Simulation summary

r2SCAN+SOC run on Cu₅AlP (P4/mmm), As_{P}, site fraction 1/4 finished: electronic DOS in a window of about ±0.4 eV centered on the Fermi energy = 0.295 states/eV per atom
HSE06 run on Sr₃CaZn₂ (P4mm) (remark: doubtful: it includes the strain energy of another functional's geometry) finished: enthalpy of formation = -0.1 eV per atom
r²SCAN run on Mg₂Zn₃S₄Te (R3m), (11-20) surface, film thickness 5.9 Å finished: electron affinity (EA) = 3.1 eV
r²SCAN run on RhPt (P4/nmm), (001) surface, film thickness 7.7 Å finished: vacuum work function = 5.5 eV
PBEsol run on Mn₃Rh₂Se₈ (C2/m) (remark: not the ground state) finished: magnetic moment = 0.8 μB/atom
HSE06 run on Sc₂Ru₃In (Cmmm), (100) surface, film thickness 4.4 Å finished: electronic DOS in a window of about ±0.2 eV centered on the Fermi energy = 0.905 states/eV per atom
LDA+U run on ScVF₆ (Fm-3m), neutral vanadium on the scandium site, 32 atoms per supercell finished: electronic DOS in a window of about ±0.4 eV centered on the Fermi energy = 0.388 states/eV per atom, spin polarization P close to the Fermi level = 100 %, net spin magnetic moment per cell = 10 μ_B, largest local spin magnetic moment μ_spin = 2.151 μ_B
HSE06 run on Hf₂W₁₀Mo₉C₂₁ (P3), middle dopant pair finished: electronic DOS in a window of about ±0.4 eV centered on the Fermi energy = 0.237 states/eV per atom
LAK run on TeSeO₄ (Pmc2₁) finished: median energy of optical transitions = 7.397 eV
PBEsol+SOC run on Sc₃Se, (001)-oriented film, roughly 8 Å in thickness, outermost Sc sites occupied by In finished: calculated band gap Eg = 0.0 eV
HSE06 run on Sc₂Ag₃ (I4/mmm), (110) surface, film thickness 9.8 Å finished: electronic DOS in a window of about ±0.2 eV centered on the Fermi energy = 0.581 states/eV per atom
PBEsol run on IrCuO₄ (I4₁md), V_{O}⁰ (next to 1 Cu and 2 Ir), 24 atoms per supercell finished: electronic DOS in a window of about ±0.4 eV centered on the Fermi energy = 0.638 states/eV per atom
HSE06 run on Cd₄Hg₂S₃Te₃ (Cm) finished: calculated band gap Eg = 0.6 eV
PET-OMat-S (machine-learned potential) run on MnPd₆Bi (P4/mmm), V_{Bi}⁰, 32-atom simulation cell, with respect to the elemental phases finished: E_form = 2.2 eV
sX-LDA run on In₇Te₁₀ (R32) finished: calculated largest gap near EF = 1.304 eV, calculated E_gap (HOMO-LUMO) = 1.304 eV
r2SCAN+rVV10 run on Sr₂Pd₄ZnSi₃ (P-4m2), Bi_{Si} (4-fold site), site fraction 1/12 finished: substitution energy E_sub = 0.3 eV
r²SCAN run on CoPd2Ni2 (I4/mmm), neutral Ni-on-Co antisite, 25-atom cell, from the pure elements finished: E_form = 0.0 eV
HSE06 run on Pd₄GeSe₈ (R-3m) finished: electronic DOS in a window of about ±0.4 eV centered on the Fermi energy = 0.367 states/eV per atom
r²SCAN run on Ba3ScAlO6 (Cmcm) finished: volumetric mass density = 5.574 g/cm3, mean nearest-neighbour (NN) spacing = 2.133 angstrom, unit cell dimension a = 5.665 angstrom, b = 21.53 angstrom, c = 5.665 angstrom, avg. distance from Al to its 5 NNs = 1.912 angstrom
HSEsol run on FrLi₂As, (010)-oriented film, slab thickness of about 14 Å, indexed in the ordered cell, Li atoms nearest the surface replaced with Ag finished: electron affinity (EA) = 2.3 eV
PBEsol run on Ti₁₂Cu₃Ni (I4/mmm) finished: longitudinal wave speed cL in a polycrystal = 6.017 km/s, isotropic aggregate VS = 3.094 km/s, Debye temperature (elastic) = 417.3 K
rVV10 run on Bi2Te3-type indium(III) telluride (R-3m), Cd_{In}, site fraction 1/14 finished: substitution energy E_sub = 0.2 eV
rev-vdW-DF2 run on In₂TeSe (P-6m2), Ga_{In} (next to 1 In and 3 Te), site fraction 1/16 finished: calculated E_gap (HOMO-LUMO) = 0.000 eV
HSE06 run on La2CuSi (R3m), (11-20) surface, 4.2 Å film finished: vacuum work function = 2.7 eV
MACE-MPA-0 (machine-learned potential) run on Ba₂LaAg₆ (P6/mmm) (remark: without LO-TO splitting) finished: top zone-centre optical mode = 139 1/cm
HSE06 run on Ni₃Sn (P6₃/mmc), In_{Sn}, site fraction 1/6 (remark: doubtful: the average over energy may be far from the value at the Fermi level itself, and can even change the other way) finished: electronic DOS in a window of about ±0.4 eV centered on the Fermi energy = 0.411 states/eV per atom
BEEF-vdW run on W₃Mo₅ (Im-3m) finished: electronic DOS in a window of about ±0.4 eV centered on the Fermi energy = 0.601 states/eV per atom
PBEsol run on FrSnTe₃ (P-1), (001) surface, film thickness 7.1 Å finished: γ_surf = 0.2 J/m²
r2SCAN+D3(BJ) run on NbCl₂I₂ (Immm), I_{Cl}⁰, 40-atom simulation cell, with respect to the elemental phases finished: E_form = 1.2 eV
r²SCAN run on FeCoNi4 (Pmm2), (110) surface, 4.0 Å film finished: electronic DOS in a window of about ±0.2 eV centered on the Fermi energy = 0.894 states/eV per atom, largest local spin magnetic moment μ_spin = 3.234 μ_B
PBEsol run on Sc3Ru2Pt (P-3m1), Al substituting for Pt, 1 in 6 finished: electronic DOS in a window of about ±0.4 eV centered on the Fermi energy = 0.395 states/eV per atom
PBEsol run on Sc₂ZrCoCu₂Al₃ (Amm2) finished: volume per atom = 16 Å^3/atom